rhombohedral potassium copper fluoride KCuF6 (R-3) by HSE06 => calculated least direct gap 2.83 eV
orthorhombic thallium bismuth hafnium oxide TlBiHf2O6 (Pmc2_1) by r²SCAN => density 10.05 g/cm³, cohesive energy 6.09 eV/atom
AcPtAl (P213) by r²SCAN => magnetic moment 0.00 μB/atom
orthorhombic gadolinium carbide GdC4 (Immm) by r²SCAN => formation energy -0.07 eV/atom
monoclinic magnesium tin bromide MgSnBr4 (C2/m) by HSE06 => calculated least direct gap 3.51 eV
trigonal MnHg3S2F6 (P-3m1) by r2SCAN+U+rVV10 => density 6.54 g/cm³, energy above competing phases 50 meV/atom
monoclinic rubidium scandium chromium fluoride Rb4ScCr2F12 (Cm) by r2SCAN+U => magnetic moment 0.00 μB/atom
orthorhombic titanium manganese arsenide TiMn2As (Cmcm) by r²SCAN => volume 14.2 Å³/atom